DFT results

With HSE06, we obtain for the (001) surface of Y2PtSi (P21/m) (7.3 Å film) a theoretical band gap Eg of 0.00 eV.
With MACE-MPA-0 (machine-learned potential), we obtain for a neutral Ge_Ti center (15-fold site) in Ti3GeN (Cmcm) (30-atom supercell, elemental reference states) a formation enthalpy of 3.16 eV.
Calculations on the (100) surface plane of SnCdNa2S4 (I-4) (12.9 Å thick) with HSE06 yield an electron affinity (EA) of 3.66 eV.
With r2SCAN+D3(BJ), we obtain for a neutral V_Pt center (next to 2 S, 3 Se and 1 Te) in Pt5S2Se6Te2 (Cm) (periodic cell with 30 atoms) a mean outward relaxation of the nearest neighbours around the defect of 0.090 angstrom and a greatest distance moved by any host atom of 0.240 angstrom.
Calculations on a 2D form of TaGeTe4 (Cmc2_1) (1 layer thick) with r2SCAN+D3(BJ) (remark: doubtful) yield an electronic DOS in a window of about ±0.2 eV centered on the Fermi energy of 0.410 states/eV per atom.
With r2SCAN, we obtain for K2MgGeS4 (I-42m) a volume of 23.9 Å³/atom.
With r2SCAN+D4, we obtain for Zn2CdMgSe4 (P3m1) a theoretical largest energy gap near the Fermi level of 1.621 eV and a theoretical energy separation between the highest filled and lowest empty states of 1.621 eV.
With PBEsol, we obtain for Zn2CaRb2S4 (C2/m) a Voigt–Reuss–Hill shear modulus of 19.86 GPa, a Hill Young's modulus EH of 49.50 GPa, a Poisson's ratio (Hill) of 0.246, a longitudinal sound velocity vl (polycrystalline) of 4.062 km/s and an aggregate shear-wave velocity VS of 2.357 km/s.
Calculations on Ca2Rh4GaSn3 (C222) with r2SCAN yield an electronic DOS in a window of about ±0.4 eV centered on the Fermi energy of 0.470 states/eV per atom.
With r2SCAN, we obtain for the (001) surface of LuNiAl2 (Cmcm) (13.5 Å film) a WF of 4.05 eV.
Calculations on ordered Cd0.2Mg0.8O (I-4) with MACE-MPA-0 (machine-learned potential) yield a volume of 13.0 Å³/atom.
With r2SCAN, we obtain for a S_P center (site 1 of 3) in Co12Y2P7 (P-6) (on 1 of 14 sublattice sites) a ΔE_sub of 0.86 eV.
With HISS, we obtain for a (010)-oriented slab of Zr2O (approx. thickness 8 Å, Sn instead of the outermost Zr) a theoretical band gap Eg of 0.00 eV.
Calculations on a sheet of TlHCl2 (P21/m) (2 layers) with r2SCAN+rVV10 yield a thickness t measured between outermost atomic centres of 19.09 angstrom and a mean interlayer d-spacing of 10.40 angstrom.
With r2SCAN, we obtain for a neutral V_Ge center (site 3 of 4) in ordered Sn0.2Ge0.8 (C2/m) (in the tin-rich limit, using a cell of 30 atoms) a formation enthalpy of 2.39 eV.
Calculations on the (110) surface plane of AgPdZrMg (F-43m) (18.6 Å thick) with LDA (remark: doubtful: it includes the strain energy of another functional's geometry) yield a specific surface energy of 1.52 J m⁻².
With HSE06, we obtain for Ru substituting for Cd in chalcopyrite CdGeAs2 (I-42d) (1 in 10) a theoretical largest energy gap near the Fermi level of 0.497 eV and a theoretical energy separation between the highest filled and lowest empty states of 0.000 eV. Experimentally, undoped CdGeAs2 (I-42d) has a band gap of 0.53 eV.
Calculations on Ga3Ni2Ca3 (P-1) with r2SCAN yield an electronic DOS in a window of about ±0.4 eV centered on the Fermi energy of 0.481 states/eV per atom.
Calculations on the (10-10) surface plane of AgCo (P-3m1) (7.0 Å thick) with r2SCAN yield a WF of 4.58 eV.
Calculations on a neutral Co_Cr center in CoCrB (Fmmm) (36-atom supercell, elemental reference states) with PBEsol yield a formation enthalpy of 0.11 eV.
Calculations on the (001) surface plane of HgKS (C2/m) (21.3 Å thick) with r2SCAN yield an average nearest-neighbor distance of 2.842 angstrom, a film thickness (nucleus to nucleus) of 18.81 angstrom and a minimum interatomic distance of 2.678 angstrom.
With PET-MAD-S 1.6 (machine-learned potential), we obtain for Sb6SeS5 (P1) (remark: doubtful: it includes the strain energy of another functional's geometry) an enthalpy of formation of -0.09 eV per atom.
With evGW@r2SCAN, we obtain for Cd2Si2AsP3 (C2) a theoretical band gap Eg of 1.85 eV.
Calculations on RbKTeBr4I2 (Cm) with HSE06 yield a theoretical band gap Eg of 2.51 eV.